{"formula": "BiGaAsSb", "sg": "R3m, no. 160", "xc": "r²SCAN+SOC", "electronic DOS in a window of about ±0.2 eV centered on the Fermi energy [states/eV per atom]": 0.494}
{"formula": "RuCo₂NiSi₄", "sg": "R3̄m, no. 166", "case": "uniaxial ε_[112̄0] = -3.6%, ε⊥ = 0", "xc": "PBE", "electronic DOS in a window of about ±0.2 eV centered on the Fermi energy [states/eV per atom]": 0.372, "energy relative to the unstrained structure [meV/atom]": 15.29, "uniaxial tensile stress (negative in compression) [GPa]": -12.31}
{"formula": "ordered HfGe₀.₅Sn₀.₅", "sg": "R3m, no. 160", "xc": "WC", "electronic DOS in a window of about ±0.2 eV centered on the Fermi energy [states/eV per atom]": 0.494, "average vF [10⁵ m/s]": 4.334}
{"formula": "PtCuAl₄", "sg": "Cmmm, no. 65", "xc": "PBE", "electronic DOS in a window of about ±0.2 eV centered on the Fermi energy [states/eV per atom]": 0.333}
{"formula": "AlB2-type CaSi₂", "xc": "WC", "electronic DOS in a window of about ±0.2 eV centered on the Fermi energy [states/eV per atom]": 0.516}
{"formula": "ZnGeO2", "sg": "P4/nmm", "xc": "LDA", "electronic DOS in a window of about ±0.2 eV centered on the Fermi energy [states/eV per atom]": 0.158}
{"formula": "ScTiAl2O6", "sg": "P-3m1", "case": "on the lattice of ScYAl2O6", "xc": "PBE", "electronic DOS in a window of about ±0.2 eV centered on the Fermi energy [states/eV per atom]": 0.274, "spin polarization near the Fermi level [%]": 100, "largest atomic spin magnetic moment [μB]": 0.737}
{"formula": "Heusler LiPd₂Ga", "xc": "PBEsol", "electronic DOS in a window of about ±0.2 eV centered on the Fermi energy [states/eV per atom]": 0.439, "average vF [10⁵ m/s]": 6.308}
{"formula": "Hf₂TiCN₂", "sg": "Imm2, no. 44", "case": "(001)-plane biaxial strain: +1.5%", "xc": "r2SCAN", "electronic DOS in a window of about ±0.2 eV centered on the Fermi energy [states/eV per atom]": 0.314, "energy relative to the unstrained structure [meV/atom]": 8.799, "average in-plane normal stress (+ tensile, − compressive) [GPa]": 8.485}
{"formula": "TiWO₄", "sg": "I4̄m2, no. 119", "xc": "r²SCAN+rVV10", "electronic DOS in a window of about ±0.2 eV centered on the Fermi energy [states/eV per atom]": 0.305}
{"formula": "HfTiGeSi₃", "sg": "C2, no. 5", "case": "+0.5% [100] uniaxial strain", "xc": "PBE", "electronic DOS in a window of about ±0.2 eV centered on the Fermi energy [states/eV per atom]": 0.343}
{"formula": "Li₂TlAl", "sg": "Fm3̄m, no. 225", "xc": "PBE", "electronic DOS in a window of about ±0.2 eV centered on the Fermi energy [states/eV per atom]": 0.310, "arithmetic mean of the Voigt and Reuss shear moduli [GPa]": 17.51, "VRH Young's modulus [GPa]": 44.82, "elastic stiffness coefficient c11 [GPa]": 39.90, "elastic stiffness coefficient c12 [GPa]": 31.01, "elastic stiffness coefficient c44 [GPa]": 39.55}
{"formula": "PtAl3", "sg": "C2/m", "xc": "PBE", "electronic DOS in a window of about ±0.2 eV centered on the Fermi energy [states/eV per atom]": 0.327}
{"formula": "LiCaAlP₂", "sg": "Pmmm, no. 47", "case": "(001)-plane biaxial strain: -2.25%", "xc": "r2SCAN", "electronic DOS in a window of about ±0.2 eV centered on the Fermi energy [states/eV per atom]": 0.474}
{"formula": "rock-salt HfN", "sg": "Fm-3m", "xc": "PBE+SOC", "electronic DOS in a window of about ±0.2 eV centered on the Fermi energy [states/eV per atom]": 0.301, "average vF [10⁵ m/s]": 10.80}
{"formula": "PbGeAs₂", "sg": "R3m, no. 160", "xc": "revPBE+D3(BJ)", "electronic DOS in a window of about ±0.2 eV centered on the Fermi energy [states/eV per atom]": 0.163, "average vF [10⁵ m/s]": 3.618, "elastic stiffness coefficient c11 [GPa]": 44.65, "elastic stiffness coefficient c12 [GPa]": 2.70, "elastic stiffness coefficient c13 [GPa]": 2.42, "elastic stiffness coefficient c33 [GPa]": 44.31}
{"formula": "ordered Hf₀.₂₅Ti₀.₇₅N", "sg": "Cmmm, no. 65", "case": "(001)-plane biaxial strain: -1%", "xc": "LDA (VWN)", "electronic DOS in a window of about ±0.2 eV centered on the Fermi energy [states/eV per atom]": 0.408}
{"formula": "ordered In₀.₇₅Al₀.₂₅Sb", "sg": "Pmmm, no. 47", "xc": "LDA", "electronic DOS in a window of about ±0.2 eV centered on the Fermi energy [states/eV per atom]": 0.459}
{"formula": "KNi₂Se₂", "sg": "I4/mmm, no. 139", "case": "(001)-plane biaxial strain: +2%", "xc": "AM05", "electronic DOS in a window of about ±0.2 eV centered on the Fermi energy [states/eV per atom]": 1.098, "energy relative to the unstrained structure [meV/atom]": 3.136, "average in-plane normal stress (+ tensile, − compressive) [GPa]": 1.240}
{"formula": "AgAu₇", "sg": "Fm3̄m, no. 225", "xc": "WC", "electronic DOS in a window of about ±0.2 eV centered on the Fermi energy [states/eV per atom]": 0.324}
{"formula": "PtNi3Ge2Si2", "sg": "Pm", "xc": "PBE", "electronic DOS in a window of about ±0.2 eV centered on the Fermi energy [states/eV per atom]": 0.297}
{"formula": "In₅PdSn₂", "sg": "Pmm2, no. 25", "xc": "AM05", "electronic DOS in a window of about ±0.2 eV centered on the Fermi energy [states/eV per atom]": 0.430}
{"formula": "HfZrVN₃", "sg": "P3m1, no. 156", "xc": "revTPSS", "remark": "doubtful", "electronic DOS in a window of about ±0.2 eV centered on the Fermi energy [states/eV per atom]": 0.505}
{"formula": "ordered Pt₃Sb₀.₅As₀.₅", "sg": "I4mm, no. 107", "xc": "LDA", "remark": "doubtful", "electronic DOS in a window of about ±0.2 eV centered on the Fermi energy [states/eV per atom]": 0.387}